{"formula": "tetragonal AlGaAs2(100) [zincblende (110)]/triclinic Nb2Se9(010) interface", "xc": "r2SCAN+rVV10 with HSE06 band edges", "valence offset (film less substrate) [eV]": 0.22, "conduction offset (film less substrate) [eV]": 0.48}
{"formula": "KNbO3/CaHf0.5Ti0.5O3 heterojunction, (001) orientation, at the in-plane lattice constant of NdScO3", "xc": "a dielectric-dependent hybrid with spin–orbit coupling", "hole barrier from the first layer into the second [eV]": 0.309, "calculated first layer's gap [eV]": 2.856, "calculated second layer's gap [eV]": 4.736}